crystal & system & functional & remark & adsorption energy for molecular (undissociated) adsorption, negative if favorable [eV] \\
\hline
methylated amorphous SiO2 (a model of SiOCH), with 2.8 Si-CH3 and 1.4 OH per nm², carrying the product of O-H* + Mo(NMe2)4 → O-Mo(NMe2)3* + HNMe2 & H2 adsorbed, 1.45 nm² cell & HSE06-D3(BJ)//r2SCAN+rVV10 & not checked against measurements; a bond of the adsorbed molecule is much longer than in the gas; one patch of a glass that a learned potential made; the slab may have a lower form & -0.03 \\
clean W(110) & tetraisopropoxohafnium adsorbed on a full inhibitor layer of butanethiol (bound by BuSH → C4H9S* + ½ H2; 6.1 per nm²), 1.48 nm² cell & rev-vdW-DF2//r2SCAN+rVV10 & not checked against measurements & -0.64 \\
0.25 ML O(hcp)/Ru(0001) in the (2×2) phase & MoO2Cl2 adsorbed on a full inhibitor layer of (dimethylamino)trimethylsilane (bound by SiMe3(NMe2) → SiC3H9* + C2H6N*; 1.1 per nm²), 1.76 nm² cell & r2SCAN+rVV10 & not checked against measurements; the inhibitors move aside, over an unknown barrier & -1.76 \\
TiN (100), bare & ZrCl4 adsorbed on a full inhibitor layer of aniline (bound by aniline → C6H6N* + ½ H2; 4.5 per nm²), less one molecule per cell,, 1.78 nm² cell & r2SCAN+rVV10 & not checked against measurements; its electronic state is in doubt & -1.54 \\
a-HfO2 slab with 6.7 surface OH per nm² & tetrakis(dimethylamido)hafnium adsorbed on a full inhibitor layer of dichlorodimethylsilane (bound by SiMe2Cl2 + H* → SiC2H6Cl* + HCl; 3.3 per nm²), 1.19 nm² cell & ωB97M-V//r2SCAN+rVV10 & not checked against measurements; one patch of a glass that a learned potential made & -0.93 \\
dimerized Si(100)-(2×1) slab bearing one OH per dimer along one side of the row and one H per dimer along the other & tricarbonyl(2,3-dimethylbutadiene)ruthenium adsorbed, 1.18 nm² cell & r2SCAN+rVV10 & not checked against measurements & -0.70 \\
bare Cu(111) & dicarbonyl(cyclopentadienyl)cobalt adsorbed, 0.88 nm² cell & rev-vdW-DF2//r2SCAN+rVV10 & this method missed its lab check on desorption; a structure isn't fully relaxed & -0.91 \\
a-Al2O3 slab with 7.2 surface OH per nm² & Mo(CO)6 adsorbed on a full inhibitor layer of trimethoxy(phenyl)silane (bound by SiPh(OMe)3 + H* → SiC8H11O2* + CH4O; 1.8 per nm²), 1.11 nm² cell & HSE06-D3(BJ)//r2SCAN+rVV10 & not checked against measurements; one patch of a glass that a learned potential made; the slab has a lower form & -0.62 \\
amorphous MoO3 with 4.1 OH per nm² (a model of molybdenum's native oxide), carrying the product of Ru(dmbd)(CO)3 → Ru(dmbd)(CO)2* + CO & H2 adsorbed, 1.46 nm² cell & r2SCAN+rVV10 & not checked against measurements; one patch of a glass that a learned potential made; the precursor's own reaction is doubtful & -0.14 \\